Calculations on ZrV9Mo2Si4 [P1] (far pair) with r²SCAN (remark: doubtful: the cells may differ in a second way, such as a distortion that only some of them made, so their differences needn't come from the stated change) yield an energy change ΔE on forming the pair from isolated defects of -0.516 eV.

With TM, we obtain for FeIn$_{7}$Pt$_{4}$ [Fd$\bar{3}$m] (two solute atoms far from each other) (remark: doubtful: it includes the strain energy of another functional's geometry) an energy change ΔE on forming the pair from isolated defects of -0.110 eV.

With r²SCAN, we obtain for C$_{4}$Mg$_{7}$Pd [Immm] (closely spaced impurity pair) an energy change ΔE on forming the pair from isolated defects of -0.460 eV.

Calculations on C$_{9}$Mo$_{8}$Sr [R3m] (closely spaced impurity pair) with HSE (remark: doubtful: it includes the strain energy of another functional's geometry) yield an energy change ΔE on forming the pair from isolated defects of -4.075 eV.

With r²SCAN, we obtain for AlBa$_{3}$O$_{8}$SSb$_{2}$ [Cm] (intermediate defect pair) (remark: doubtful: the cells may differ in a second way, such as a distortion that only some of them made, so their differences needn't come from the stated change) an energy change ΔE on forming the pair from isolated defects of -1.513 eV.

Calculations on Zr10Ti2PdIn3 [Pmm2] (close pair) with PET-OMAD-S (machine-learned potential) yield an energy change ΔE on forming the pair from isolated defects of -0.140 eV.

Calculations on Al$_{2}$B$_{10}$Ga$_{3}$P$_{15}$ [P1] (two solute atoms far from each other) with r2SCAN+D3(BJ) (remark: doubtful: the reference from which the result counts may be unsound) yield an energy change ΔE on forming the pair from isolated defects of -0.054 eV.

With PBEsol+D3, we obtain for Ba2ZnSi2SO6 [P1] (close pair) (remark: doubtful: it includes the strain energy of another functional's geometry) an energy change ΔE on forming the pair from isolated defects of 0.661 eV.

Calculations on Co$_{4}$GeTa$_{7}$ [Immm] (closely spaced impurity pair) with r2SCAN+SOC yield an energy change ΔE on forming the pair from isolated defects of -0.181 eV.

With EAM (force field), we obtain for FeMg$_{4}$Pd$_{4}$Pt$_{5}$ [C2/m] (closely spaced impurity pair) (remark: doubtful: it relaxed to a cell whose proportions differ from the given one's by over 8%) an energy change ΔE on forming the pair from isolated defects of 0.068 eV.

With optB88-vdW, we obtain for Al$_{3}$N$_{5}$Sc$_{3}$Si [Cm] (closely spaced impurity pair) (remark: doubtful: it includes the strain energy of another functional's geometry) an energy change ΔE on forming the pair from isolated defects of -4.716 eV.

Calculations on Sc7BiTe2Se2 [P1] (far pair) with HSE (remark: doubtful: it includes the strain energy of another functional's geometry) yield an energy change ΔE on forming the pair from isolated defects of -2.313 eV.

With PET-MAD-S 1.6 (machine-learned potential), we obtain for La8Sb2Se5S [Fmmm] (close pair) an energy change ΔE on forming the pair from isolated defects of -0.019 eV.

With PET-MAD-S 1.6 (machine-learned potential), we obtain for Rh8PbGe5Si2 [Pm] (far pair) an energy change ΔE on forming the pair from isolated defects of -0.156 eV.

Calculations on Al$_{2}$Ga$_{9}$In$_{13}$Se$_{24}$ [P31m] (closely spaced impurity pair) with HSE12 (remark: doubtful: it includes the strain energy of another functional's geometry) yield an energy change ΔE on forming the pair from isolated defects of 0.163 eV.

Calculations on Mg$_{5}$Pt$_{20}$Sn$_{2}$Zn$_{13}$ [I4] (closely spaced impurity pair) with r2SCAN+D3(BJ)-ATM (remark: doubtful) yield an energy change ΔE on forming the pair from isolated defects of 0.271 eV.

Calculations on Bi$_{8}$HfIn$_{7}$ [Imm2] (intermediate defect pair) with HSE (remark: doubtful: it includes the strain energy of another functional's geometry) yield an energy change ΔE on forming the pair from isolated defects of -0.144 eV.

Calculations on BP$_{6}$Pt$_{3}$Si$_{8}$ [P1] (closely spaced impurity pair) with GGA-PBEsol (remark: doubtful: this method may have relaxed the cell to another structure than the given one) yield an energy change ΔE on forming the pair from isolated defects of 0.180 eV.

With HSE, we obtain for Ru8PtRh3 [C2] (far pair) (remark: doubtful: it includes the strain energy of another functional's geometry) an energy change ΔE on forming the pair from isolated defects of 0.167 eV.

With mBEEF, we obtain for IK$_{4}$Sb$_{2}$Se$_{7}$Y$_{2}$ [P1] (intermediate defect pair) (remark: doubtful: it includes the strain energy of another functional's geometry) an energy change ΔE on forming the pair from isolated defects of -0.554 eV.

With MS-B86bl, we obtain for C$_{27}$Nb$_{2}$Si$_{25}$ [I$\bar{4}$m2] (intermediate defect pair) (remark: doubtful: it includes the strain energy of another functional's geometry) an energy change ΔE on forming the pair from isolated defects of -0.106 eV.

Calculations on Co$_{2}$TiV$_{13}$ [Cm] (two solute atoms far from each other) with GGA-PBEsol (remark: doubtful: the cells may differ in a second way, such as a distortion that only some of them made, so their differences needn't come from the stated change) yield an energy change ΔE on forming the pair from isolated defects of -0.323 eV.

Calculations on Al$_{25}$P$_{27}$Te$_{2}$ [Imm2] (intermediate defect pair) with optPBE-vdW (remark: doubtful) yield an energy change ΔE on forming the pair from isolated defects of -0.246 eV.

With r2SCAN+SOC, we obtain for As$_{3}$CdIn$_{7}$P$_{4}$Sb [P1] (two solute atoms far from each other) (remark: doubtful: it includes the strain energy of another functional's geometry) an energy change ΔE on forming the pair from isolated defects of 0.343 eV.